First-principles data

DFT-HSE06 predicts that scheelite-type GeO<sub>4</sub>Zr has a calculated band gap of 5.75 eV.
r2SCAN+U predicts that CuLa<sub>5</sub>Ni<sub>4</sub>O<sub>20</sub>Sr<sub>5</sub> (P1, No. 1) has a calculated band gap of 0.00 eV.
DFT-HSE06 predicts that Ag2HgSiTe3Se (P1) has a calculated band gap of 1.20 eV.
DFT-HSE06 predicts that I<sub>6</sub>Li<sub>2</sub>Te (R-3, No. 148) has a calculated band gap of 2.60 eV.